Simulation summary

La4AuIn12 (Im-3m) / r2SCAN meta-GGA / perceptual lightness L*: 86 / a* value: 0.00 / CIE 1976 b* coordinate: 5 / chroma (C*ab): 5
Ge3Te4 (No. 166) / r2SCAN+rVV10 / perceptual lightness L*: 80 / a* value: -2 / CIE 1976 b* coordinate: -2 / chroma (C*ab): 3
Hf2Al3Ge3 (No. 115) / r2SCAN meta-GGA / perceptual lightness L*: 80 / a* value: 0.00 / CIE 1976 b* coordinate: -1 / chroma (C*ab): 1
NiPd4Al5 (No. 123) / r2SCAN meta-GGA / perceptual lightness L*: 69 / a* value: 27 / CIE 1976 b* coordinate: 11 / chroma (C*ab): 29
Nb4VW5 (No. 123) / r2SCAN meta-GGA / perceptual lightness L*: 79 / a* value: 1 / CIE 1976 b* coordinate: 1 / chroma (C*ab): 1
HfCrSi (No. 189) / r2SCAN meta-GGA / perceptual lightness L*: 77 / a* value: 1 / CIE 1976 b* coordinate: 4 / chroma (C*ab): 4
LaMg2Ge2 (P4/mmm) / r2SCAN meta-GGA / perceptual lightness L*: 78 / a* value: -1 / CIE 1976 b* coordinate: 1 / chroma (C*ab): 1
La8NiSn2 (C2/m) / r2SCAN meta-GGA / perceptual lightness L*: 80 / a* value: 1 / CIE 1976 b* coordinate: 2 / chroma (C*ab): 2
PtCuSb4 (No. 14) / r2SCAN meta-GGA / perceptual lightness L*: 82 / a* value: 2 / CIE 1976 b* coordinate: -2 / chroma (C*ab): 3
Ca2SnBi4 (I4/mmm) / r2SCAN+rVV10 / perceptual lightness L*: 88 / a* value: 0.00 / CIE 1976 b* coordinate: 8 / chroma (C*ab): 8
Ca4AuIn3 (No. 123) / r2SCAN meta-GGA / perceptual lightness L*: 80 / a* value: 5 / CIE 1976 b* coordinate: 5 / chroma (C*ab): 7
In2Sn7 (P-31m) / r2SCAN meta-GGA / perceptual lightness L*: 94 / a* value: -1 / CIE 1976 b* coordinate: 0.00 / chroma (C*ab): 1
NbW3Mo2 (No. 74) / r2SCAN meta-GGA / perceptual lightness L*: 79 / a* value: 2 / CIE 1976 b* coordinate: 1 / chroma (C*ab): 3
Y6Pd13Ga4 (Im-3m) / r2SCAN meta-GGA / perceptual lightness L*: 75 / a* value: 6 / CIE 1976 b* coordinate: -1 / chroma (C*ab): 6
Zr3MoAl8 (No. 160) / r2SCAN meta-GGA / perceptual lightness L*: 78 / a* value: 1 / CIE 1976 b* coordinate: 0.00 / chroma (C*ab): 1
MgCoNiSn (No. 216) / r2SCAN meta-GGA / perceptual lightness L*: 72 / a* value: 1 / CIE 1976 b* coordinate: -3 / chroma (C*ab): 3
La4RhSe2S (No. 10) / r2SCAN+rVV10 / perceptual lightness L*: 59 / a* value: 8 / CIE 1976 b* coordinate: -9 / chroma (C*ab): 12
HfRh5Zn2 (No. 139) / r2SCAN meta-GGA / perceptual lightness L*: 84 / a* value: -3 / CIE 1976 b* coordinate: 4 / chroma (C*ab): 5
NiPt3Ge4 (No. 6) / r2SCAN meta-GGA / perceptual lightness L*: 78 / a* value: -2 / CIE 1976 b* coordinate: 2 / chroma (C*ab): 3
Ra2CaOsO6 (No. 225) / r2SCAN meta-GGA / perceptual lightness L*: 49 / a* value: -2 / CIE 1976 b* coordinate: -6 / chroma (C*ab): 7
Mg2Ru2As (P4/mbm) / r2SCAN meta-GGA / perceptual lightness L*: 76 / a* value: 1 / CIE 1976 b* coordinate: 6 / chroma (C*ab): 6
ScMg2Zn3 (No. 123) / r2SCAN meta-GGA / perceptual lightness L*: 83 / a* value: 0.00 / CIE 1976 b* coordinate: 1 / chroma (C*ab): 1
Fe3AuN (No. 221) / r2SCAN meta-GGA / perceptual lightness L*: 75 / a* value: 2 / CIE 1976 b* coordinate: 2 / chroma (C*ab): 3
La2AuGe3 (No. 69) / r2SCAN meta-GGA / perceptual lightness L*: 74 / a* value: 2 / CIE 1976 b* coordinate: 3 / chroma (C*ab): 4
TlCu2Te2 (I4/mmm) / r2SCAN meta-GGA / perceptual lightness L*: 66 / a* value: -3 / CIE 1976 b* coordinate: -11 / chroma (C*ab): 12
AcRh2Sn (R-3m) / r2SCAN meta-GGA / perceptual lightness L*: 78 / a* value: -2 / CIE 1976 b* coordinate: 2 / chroma (C*ab): 3
Ca3Pd2Zn2As4 (P-3m1) / r2SCAN meta-GGA / perceptual lightness L*: 66 / a* value: 2 / CIE 1976 b* coordinate: 0.00 / chroma (C*ab): 2
WRh3 (No. 59) / r2SCAN meta-GGA / perceptual lightness L*: 84 / a* value: -1 / CIE 1976 b* coordinate: -3 / chroma (C*ab): 3
Ca4RhP (No. 123) / r2SCAN meta-GGA / perceptual lightness L*: 67 / a* value: -1 / CIE 1976 b* coordinate: 11 / chroma (C*ab): 11
Ca3Zn4Sn2 (C2/m) / r2SCAN meta-GGA / perceptual lightness L*: 83 / a* value: 0.00 / CIE 1976 b* coordinate: 8 / chroma (C*ab): 8
Sc5Ru4Cd (No. 123) / r2SCAN meta-GGA / perceptual lightness L*: 72 / a* value: -3 / CIE 1976 b* coordinate: 3 / chroma (C*ab): 5
Fe2Ni9Rh (No. 123) / r2SCAN meta-GGA / perceptual lightness L*: 86 / a* value: 1 / CIE 1976 b* coordinate: -1 / chroma (C*ab): 1